{"compound": "Si dangling bond (backed by two O and one Si) with As in place of the Si near the interface of SiO2 on Si(110)", "system": "1.4 Å into the amorphous SiO2 from interface 1", "method": "HISS", "remark": "one site in one model; not checked against measurements", "passivation reaction energy (negative if exothermic) exchanging atoms with grey As and Si (Fermi level at mid-gap of Si) [eV]": 1.35}